According to rev-vdW-DF2, CH3NHCHCH2 adsorbed on Rh(111) has a shortest interfacial C–Rh bond, adsorbate C to surface Rh of 2.14 Å, a shortest interfacial N–Rh bond, adsorbate N to surface Rh of 2.14 Å, an intra-adsorbate C–C bond length of 1.42 Å and a longest C-N bond length in the adsorbate of 1.48 Å.